Simulation summary

According to PET-OMat-S (machine-learned potential), Ga2AlInSb4 [Pmm2] (+4.5% uniaxial strain along [010]) has a strain energy of 11.70 meV/atom and a tension-positive uniaxial stress of 2.564 GPa.

At the SevenNet-l3i5 (machine-learned potential) level, Lu2InGaO6 [P-3m1, No. 164] shows a formation energy from the elements of -2.43 eV/atom.